| formula | symmetry | functional | formation enthalpy [eV per atom] | experiment |
|---|---|---|---|---|
| zirconium tetrafluoride (ZrF4) | P42/m | r²SCAN | -4.0 | ZrF4 (C2/c): formation enthalpy = -1911 kJ/mol (298 K, fluorine bomb calorimetry) |
| CaZnPF | P4/nmm | r²SCAN | -2.1 | - |